Calculated properties

With r2SCAN meta-GGA, we obtain for the (110) surface plane of ZnAuPd₂ (Fm3̄m, cubic) (film thickness 11.0 Å) a mean distance to the nearest neighbour of 2.654 Å, a distance between the film's outermost nuclei of 9.208 Å and a shortest distance between two atoms of 2.617 Å.

Calculations on the (101̄0) surface plane of CoAuS₂ (R3̄m, rhombohedral) (film thickness 3.8 Å) with r2SCAN meta-GGA yield a work function of 5.56 eV.

Calculations on LiBa4Bi3O12 (Im-3m) with r2SCAN0 yield a calculated band gap of 2.93 eV.

With r2SCAN meta-GGA, we obtain for a neutral Ti antisite on the Pd site (site 3 of 5) in Pd₁₄TiZr (P4/mmm, tetragonal) (supercell size: 32 atoms) a density of states within about 0.4 eV of the Fermi level of 0.749 states/eV per atom.